formula  symmetry  case  measured  method  result
Ag2S  P212121  -  Ag2S (P21/c): band gap = 1.1 eV (approximate value)  HISS  computed lowest direct bandgap 0.390 eV
Pb2Sn4S3Se3(10-10) surface  P-3m1, No. 164  3.6 Å thick film  -  DFT (PBEsol)  computed lowest direct bandgap 0.620 eV
In5Cl3I2  C2/m  (010) surface, 4.8 Å film  -  HSE06 hybrid DFT  computed lowest direct bandgap 3.319 eV
BaCuBi(1 1 0) surface  I41md, No. 109  5.0 Å thick film  -  HSE06 hybrid DFT  computed lowest direct bandgap 0.832 eV
SnGe2(1 0 0) surface  I-4m2, No. 119  hydrogen-terminated film, 4.2 Å thick  -  HSE12+SOC  computed lowest direct bandgap 2.011 eV
MgHg2Te3  Cmc21, No. 36  -  -  HSE06 hybrid DFT  computed lowest direct bandgap 1.067 eV; harmonic average of the effective mass of holes over crystal directions 0.229 m0
Rb2Cd2SSe2  C2/m  (110) surface, 12.2 Å film  -  HISS  computed lowest direct bandgap 2.876 eV
KHgSe(0 0 1) surface  C2/m, No. 12  14.5 Å thick film  -  HSE06@PBE  computed lowest direct bandgap 1.553 eV